Computed values

PBE0-D3(BJ) run on gaseous CH4 finished: dipole moment = 0.00 D, orbital energy of the HOMO = -10.98 eV, computed HOMO–LUMO gap = 10.92 eV, zero-point vibrational energy = 117.4 kJ mol⁻¹, standard entropy S° at 298 K = 186 J/(mol K), strongest infrared absorption peak, harmonic wavenumber = 3167 cm^-1
ωB97M-V//ωB97X-D3(BJ) run on gaseous WI3, name: tungsten triiodide (remark: not checked against measurements; a ground state's spin is unsure) finished: adiabatic ionisation potential (AIP) = 7.84 eV
TASK run on interstitial-type H defect near the interface of a monoclinic HfO2(001) layer on non-crystalline SiO2, 0.9 Å into the amorphous SiO2 from interface 1, bonded to 1 O at charge +1, bonded to 1 Si at charge -1 (remark: one site in one model; the same calculation in HSE06 missed its lab check) finished: thermodynamic transition level ε(+1/-1) referenced to the valence band maximum of monoclinic HfO2 = 3.95 eV
transition-state theory on optB88-vdW//r2SCAN+rVV10 (no better than guessing on published processes) run on clean TiN(100) versus amorphous Al2O3 with a surface OH density of 7.2 per nm², initial uptake of Mo(C6H6)2 after the inhibitor (dimethylamino)trimethylsilane (100 Pa; a layer with a one-molecule gap in each cell wherever it stays), precursor at 10 Pa (remark: r2SCAN+rVV10 missed its lab check on sticking probabilities; first steps on ideal surfaces, not a film's selectivity; one patch of a glass that a learned potential made; the limits are for a further step that takes 1 s or no time; the slab has a lower form; this approach missed its lab check on selectivity) finished: lower limit of log10 of the uptake rate on TiN(100) over that on Al2O3 at 150 °C = -7.0, upper limit of the base-10 logarithm of the uptake rate on TiN(100) relative to Al2O3 at 150 °C = 7.9
r2SCAN+rVV10 run on Si(OH)(OtBu)3 adsorbed on hydroxylated α-Al2O3(0001), with 15.3 bridging OH per nm², coverage 0.73 per nm², intact finished: Bader net charge on the adsorbed molecule or its fragments = -0.04 e, shift in the local vacuum level above the surface upon adsorption = 0.11 eV
r2SCAN molecular dynamics run on initially clean Si(100)-p(2×2) buckled-dimer surface with F at a coverage of 13.5 × 10¹⁴ cm⁻², one impact of a neutral 50 eV Ar atom, incident at 75° from the normal, on a line that passes 1.42 Å from F 0.9 Å above the top and 1.69 Å from F 0.3 Å above the top, slab at 0 K, depths below the host's highest atom, negative above it (remark: one trajectory, not a mean) finished: PE gain (t = 149.1 fs) = 2.96 eV, PE gain (t = 191.4 fs) = 2.33 eV
HSE06 hybrid DFT run on HfZrO4 (P-1), Cu on Hf's site, an ordered alloy (remark: a further charge may be stable; this method missed its lab check) finished: lowest stable charge state = -3 e
B2GP-PLYP-D3(BJ)//ωB97X-D3(BJ) run on gas-phase ion-pair process e + SnH3 → SnH2⁺ + H⁻ + e with the cation as an ion–neutral complex (remark: not checked against measurements) finished: thermochemical threshold Eth(0 K) = 9.06 eV